DFT results

crystal, symmetry, system, method, result
Ni3CoLuP2, Pmn21, "wavelength: 633, thickness: 10", GGA-PBEsol, least plasma energy over polarisations 2.18 eV; ratio of the second-greatest to the greatest of the three principal plasma energies 0.87; reflectance at 633 nm 55 %; plasmonic quality −ε1/ε2 at 633 nm 0.22; lightness L* 76; redness a* 1
LiGeSb, F-43m, "wavelength: 250, thickness: 10", r2SCAN meta-GGA, least plasma energy over polarisations 3.71 eV; energy of the lowest plasmon 5.05 eV; width of the clear window above the lowest plasmon 0.12 eV; lightness L* 96; redness a* 0.00; yellowness b* 0.00
WOBr2, C2/m, -, r2SCAN+rVV10, least plasma energy over polarisations 0.53 eV; share of sunlight that a flat surface absorbs 61 %; plasmonic quality −ε1/ε2 at 633 nm 0.00; reflectance at 633 nm 37 %
BeBaBP2, Pmc21, -, r2SCAN meta-GGA, least plasma energy over polarisations 1.96 eV; share of sunlight that a flat surface absorbs 72 %; plasmonic quality −ε1/ε2 at 633 nm 0.00; reflectance at 633 nm 15 %; transmittance of daylight through a film 10 nm thick 75 %; contrast of the reflectance between polarisations at 633 nm 5 points
AlCr2Nb, P42/mmc, "wavelength: 633, thickness: 10", GGA-PBEsol, least plasma energy over polarisations 2.46 eV; reflectance at 633 nm 68 %; plasmonic quality −ε1/ε2 at 633 nm 0.16; lightness L* 86; redness a* 0.00; yellowness b* 3
Pt8Zr4MgSc3, Pm-3m, "wavelength: 633, thickness: 10", GGA-PBEsol, least plasma energy over polarisations 5.59 eV; ratio of the second-greatest to the greatest of the three principal plasma energies 1; reflectance at 633 nm 58 %; plasmonic quality −ε1/ε2 at 633 nm 0.62; lightness L* 75; redness a* 3
WInO3, Pm-3m, "wavelength: 633, thickness: 200", GGA-PBEsol, least plasma energy over polarisations 5.16 eV; ratio of the second-greatest to the greatest of the three principal plasma energies 1; reflectance at 633 nm 34 %; plasmonic quality −ε1/ε2 at 633 nm 0.00; lightness L* 59; redness a* 7
Cu2SrO3, Pmmm, -, r2SCAN meta-GGA, least plasma energy over polarisations 0.36 eV; share of sunlight that a flat surface absorbs 53 %; plasmonic quality −ε1/ε2 at 633 nm 0.24; reflectance at 633 nm 38 %; transmittance of daylight through a film 10 nm thick 86 %
Cu2BaAs2, I4/mmm, "wavelength: 555, thickness: 10", GGA-PBEsol, least plasma energy over polarisations 3.44 eV; ratio of the second-greatest to the greatest of the three principal plasma energies 1; reflectance at 555 nm 42 %; plasmonic quality −ε1/ε2 at 555 nm 0.00; lightness L* 71; redness a* 3
Pt2ScCa, Fm-3m, "wavelength: 633, thickness: 10", GGA-PBEsol, least plasma energy over polarisations 6.62 eV; ratio of the second-greatest to the greatest of the three principal plasma energies 1; reflectance at 633 nm 62 %; plasmonic quality −ε1/ε2 at 633 nm 0.79; lightness L* 80; redness a* -2
BiPtBa, P-6m2, "wavelength: 633, thickness: 10", GGA-PBEsol, least plasma energy over polarisations 2.44 eV; reflectance at 633 nm 53 %; plasmonic quality −ε1/ε2 at 633 nm 0.19; lightness L* 73; redness a* 4; yellowness b* 14
Ir2Ti3B2, Cmmm, "wavelength: 633, thickness: 10", r2SCAN meta-GGA, least plasma energy over polarisations 2.23 eV; reflectance at 633 nm 55 %; plasmonic quality −ε1/ε2 at 633 nm 0.00; lightness L* 77; redness a* 3; yellowness b* 1